the reaction RuCp2* + O* → Ru(Cp)* + cyclo[CH(O)CHCHCHCH]* on Ru(0001) precovered with 5.0 O per nm², 1.59 nm² cell by rev-vdW-DF2 (remark: this method missed its lab check on clean surfaces' barriers; a lower path, on which other bonds change too, may exist; the barrier may be too low, as DFT didn't follow the whole path; only an estimate, as no saddle converged) → activation barrier from the separately adsorbed reactants 1.94 eV
Mo(100) surface carrying 2.5 adsorbed fluorine atoms per nm², with no termination before adsorption, A = 0.79 nm² per surface cell by RPBE//r²SCAN+rVV10 (remark: a rebuilt layer, which a real surface needn't reach; r2SCAN+rVV10 missed its lab check on level shifts; r2SCAN+rVV10's magnetism here may be an artefact) → work function 4.17 eV, change in work function from the unmodified surface 0.27 eV
SiH2(NMe2)2 adsorbed on α-cristobalite SiO2(101) with 2.4 OSiMe3 and 2.4 OH per nm², molecular adsorption, coverage 0.61 nm⁻² by HSE06-D3//r²SCAN+rVV10 (remark: not checked against measurements; distant slab atoms move, so it may depend on the cell's size; one of several forms of this termination) → adsorption energy (negative if bound) -0.68 eV
amorphous phase of InGaZnO4 (3 K/ps quench), O atom (neighbours Ga at 1.91 Å (which has 5 O), Ga at 1.92 Å (5 O), Zn at 1.94 Å (4 O); 2.79 Å from the defect) at an O vacancy holding one H (charge +1; as H on metal; the missing O was bonded to 1 Ga and 3 Zn; nearest metals Ga at 1.8 Å, Zn at 1.9 Å, Zn at 2.9 Å, Zn at 3.1 Å and Ga at 3.3 Å) by HSE06 on r²SCAN geometries (remark: such values missed their lab check; a learned potential made the glass; includes a lasting rearrangement of the glass) → quadrupole coupling C_Q of ¹⁷O 4.85 MHz, field-gradient asymmetry η 0.53
TiCl4 adsorbed on Ge(111), with one Cl on each top Ge atom, coverage 0.80 per nm², intact by HSE06-D3//r²SCAN+rVV10 (remark: not checked against measurements) → adsorption energy (negative if bound) -0.41 eV
unimolecular decomposition of the free GeClI cation to Cl + GeI⁺ by ωB97M-V//ωB97X-D3(BJ) (remark: not checked against measurements) → dissociation energy at 0 K 1.71 eV
reaction WCl6* + B* → WCl5* + BCl* on the W(110) surface by rev-vdW-DF2 (remark: this method missed its lab check; only an estimate, as no saddle converged; further bonds break past the saddle) → activation barrier from the separately adsorbed reactants 0.66 eV
gallium phosphide, Cl(P), [defect] = 1×10²⁰ cm⁻³, q = +2, ignoring scattering from mobile carriers by r²SCAN + T-matrix and Boltzmann transport (remark: this method missed its lab check on dopants that give free carriers; the defect's scattering is probably a little low) → mean phonon-defect scattering rate from the force-constant change alone (0.5 THz) 0.027 ns⁻¹, mean phonon-defect scattering rate from the force-constant change alone (1 THz) 0.55 ns⁻¹, mean phonon-defect scattering rate from the force-constant change alone (1.5 THz) 4.7 ns⁻¹, mean phonon-defect scattering rate from the force-constant change alone (2 THz) 48 ns⁻¹, mean phonon-defect scattering rate from the force-constant change alone (3 THz) 47 ns⁻¹
aluminum–scandium co-doped tetragonal Hf0.5Zr0.5O2 (P42/nmc), on 6.25% and 6.25% of cation sites respectively, with 3.12% of O sites vacant as compensation, fully relaxed, single Hf14Zr14Al2Sc2O62 SQS by DFT-PBEsol (remark: the same calculation in r2SCAN+rVV10 missed its lab check; a more distorted form of the stress-free polar phase is lower; the tetragonal cell is distorted, and is tetragonal only on average) → energy relative to the polar Pca21 phase -25.7 meV per formula unit
amorphous In-Zn-O with In:Zn = 1:1, O atom (of a hydroxyl; neighbours Zn at 1.97 Å (which has 4 O), Zn at 2.06 Å (4 O), Zn at 2.46 Å (5 O); H at 1.024 Å; 1.02 Å from the defect) at interstitial H (charge +1; as a hydroxyl; nearest metals Zn at 2.2 Å, Zn at 2.3 Å, In at 2.4 Å, Zn at 2.8 Å and In at 2.9 Å), broadening of 1 eV, energy axis shifted so the ZnO peak matches experiment by r²SCAN with half a core hole (remark: not checked against measurements; a learned potential made the glass) → peak cross-section of the O K-edge absorption (1st of 2 peaks) 0.91 Mb, peak cross-section of the O K-edge absorption (2nd of 2 peaks) 1.51 Mb
BCl3 adsorption complex on clean Ta(110), molecular adsorption, coverage 0.81 nm⁻² by vdW-DF2 (remark: at best metastable, as a reacted form is lower in r2SCAN+rVV10) → shortest bond from adsorbate Cl to surface Ta 2.64 Å
CH2NH on Hf/N-terminated HfN(100) by rev-vdW-DF2 (remark: this method missed its lab check) → adsorption energy (negative if bound) -1.98 eV, formation energy (against CH4(g), NH3(g) and H2(g)) 0.43 eV
Σ59 (553)[1-10] symmetric tilt grain boundary in rock-salt MgO by DFT-PBEsol (remark: not checked against measurements) → grain boundary energy 2.253 J/m²
Si30C10O55H30 model of organosilicate glass (SiCOH) with a methyl-to-silicon ratio of 1:3, one NH3 molecule, single-cell bottleneck in a ring containing 10 silicon and 10 oxygen atoms, center-to-nearest-atom distance 0.9 Å in the pristine glass, closest approach 2.10 Å between H and O, evaluated at the transition state by r²SCAN+rVV10 (remark: the glass is a bond-switching model; a lower path may be missing) → harmonic wavenumber of the guest with the glass held still (7th highest mode) 450 cm-1, harmonic wavenumber of the guest with the glass held still (8th highest mode) 410 cm-1, harmonic wavenumber of the guest with the glass held still (9th highest mode) 270 cm-1, harmonic wavenumber of the guest with the glass held still (10th highest mode) 230 cm-1, harmonic wavenumber of the guest with the glass held still (11th highest mode) 220 cm-1
wurtzite Al0.83Sc0.17N with Lu on 4.17% of the cation sites, stress-free, one quasi-random Al38Sc8Lu2N48 cell by r²SCAN+rVV10 → mean Bader charge of Al 2.49 e, mean Bader charge of Lu 1.92 e, mean Bader charge of Sc 1.88 e, mean Bader charge of N -2.37 e
orthorhombic Pca2_1 HfO2 with Gd and Ti on 12.5% and 6.25% of the cation sites and compensating V_O on 3.12% of the O sites, fully relaxed, single Hf26Gd4Ti2O62 SQS by DFT-HSE06 (remark: the polar phase is strongly distorted) → mean static permittivity (at fixed strain) 23.2, static permittivity along the long axis a (at fixed strain) 20.0, static permittivity along b (at fixed strain) 24.0, static permittivity along the polar axis c (at fixed strain) 25.4